Simulation summary

monoclinic hafnium oxide, molybdenum substituting for hafnium, net spin 0 μB at charge +2 and 1 μB at charge +1; DD-r2SCAN (remark: such values missed their lab check); reorganisation energy λ for q = +2, starting at the q = +1 equilibrium geometry: 0.93 eV; Huang–Rhys factor S for relaxation in charge state +2 from the geometry of charge state +1: 19; effective phonon energy ħΩ in charge state +2, along the +2/+1 configuration coordinate: 42 meV; reorganisation energy λ for q = +1, starting at the q = +2 equilibrium geometry: 1.01 eV; Huang–Rhys factor S for relaxation in charge state +1 from the geometry of charge state +2: 20; effective phonon energy ħΩ in charge state +1, along the +2/+1 configuration coordinate: 42 meV
Si-terminated TaSi₂(101̄2) with one Ta atom 4.2 Å below the surface replaced by Ti; rev-vdW-DF2; vertical offset of Ti above the highest atoms of the clean substrate: -4.16 angstrom; off-centre displacement of the titanium atom: 0.01 angstrom; shortest d(Ti–Si): 2.58 angstrom; Ti Bader charge: 1.13 e; largest shift in a host atom's position: 0.05 angstrom
OSG network (SiCOH) of composition Si₃₂C₁₆O₄₈H₃₂ whose bridging units are 25% CH₂, reaction Si-O + HF → Si-F + H-O of one molecule with one Si-O bond, at one 1.62 Å bond picked as typical, with the attacked Si bonded to 4 O, and the leaving O to 2 Si at an angle of 144° to the bond; PBE0-D3(BJ) on r2SCAN+rVV10 geometries (remark: the same calculation in r2SCAN+rVV10 missed its lab check on reaction energies; the glass is a bond-switching model); ΔE_rxn (vs. free molecule + empty glass, negative = favourable): 0.31 eV
gaseous AlF2(thf), name: difluoro(tetrahydrofuran)aluminium; ωB97M-V//ωB97X-D3(BJ) (remark: not checked against measurements); adiabatic ionization potential: 5.60 eV
reaction Ru(chd)(CO)3(g) + 3 N2O(g) → Ru(s) + C6H6(g) + 3 CO2(g) + H2(g) + 3 N2(g), chd: 1,3-cyclohexadiene; rev-vdW-DF2 (remark: this method missed its lab check, putting depositions too far uphill); reaction energy without zero-point or thermal corrections: -7.81 eV; ΔG at 200 °C with each gas at 1 bar: -10.60 eV; ΔG at 300 °C with each gas at 1 bar: -11.11 eV; ΔG at 400 °C with each gas at 1 bar: -11.62 eV
4H-silicon carbide, beryllium substituting for carbon, on the 2a site with 4 Si neighbours at a mean 1.89 Å; DD-RSH-CAM; emission linewidth at 300 K for hole capture by the -1 charge state: 0.44 eV
sulfur at the coincidence interface joining Cu(111) to a graphene bilayer, one solute atom per 0.66 nm², matched at 12:13 surface cells, rotated by 16.1°, graphene strained by -1.5% and -1.5%; rev-vdW-DF2 (remark: not checked against measurements; an idealized interface, with no sites tried inside the graphene); segregation energy at the most stable site, relative to a substitutional site in bulk Cu (negative = favorable segregation): -1.26 eV
wurtzite Al₀.₈₃Sc₀.₁₇N with charge-compensating vacancies on 2.08% of cation sites and 2.08% of N sites, stress-free, one quasi-random Al39Sc8N47 cell, single domain; LDA; piezo coefficient d33: 15.5 pm/V; piezo coefficient d31: -5.4 pm/V; piezo coefficient d15: -3.1 pm/V; film piezoelectric modulus d33,f under substrate clamping, along c: 9.95 pm/V
the reactant complex of the gas-phase reaction Al(CH3)3 + Si(OH)(OSiH3)3 → Al(CH3)2(OH) + Si(CH3)(OSiH3)3, singlet; second reactant: a molecular model of a lone silanol; surface modeled: silica; ωB97M-V//ωB97X-D3(BJ) (remark: not checked against measurements); H(298 K) − ΣH(free reactants, 298 K): -75.4 kJ mol⁻¹
TMCS adsorbed on a bare RuO₂(110) surface, coverage 0.85 per nm², reacted: split into SiC3H9 (on O) and Cl (on Ru), 1 Si-Cl bond opened; rev-vdW-DF2 (remark: the same calculation in r2SCAN+rVV10 missed its lab check; other products may be lower); reaction energy for chemisorption from the gas, with reaction at the surface (negative = exothermic): -2.35 eV
NiAs-type IrSb, r2SCAN structure; PBEsol + Boltzmann transport with a constant mean free path (remark: the same calculation in r2SCAN missed its lab check; the lattice has imaginary phonons at 295 K in one or more functionals; a component's sign depends on the scattering that is assumed); ordinary R_H (B ∥ a, B → 0, 295 K): -0.411 ×10⁻¹⁰ m³/C; low-field ordinary Hall coeff. (295 K, B ∥ c, n-type negative): 0.992 ×10⁻¹⁰ m³/C; direction-averaged ordinary low-field Hall coefficient R_H at 295 K (negative for electrons): 0.056 ×10⁻¹⁰ m³/C
amorphous indium gallium oxide with an atomic In:Ga ratio of 1:1, O atom (bonded to 1 In and 2 Ga; 3.62 Å from the defect) at interstitial H (charge -1; as a hydroxyl; nearest metals In at 2.6 Å, In at 2.7 Å, Ga at 2.8 Å, In at 2.8 Å and In at 3.0 Å); r²SCAN (remark: not checked against measurements; a learned potential made the glass; the structure isn't a minimum in HSE06; metals trap two of the electrons, and in HSE06 such forms are almost never as stable as charge +1; includes a lasting rearrangement of the glass; without the cell's charged background, about 0.2 eV higher per unit of positive charge; with the core hole its sign may differ); initial-state chemical shift of the O 1s binding energy from its mean in the defect-free film: -0.10 eV; initial-state O 1s core-level binding energy shift relative to the same atom in the defect-free structure: -0.11 eV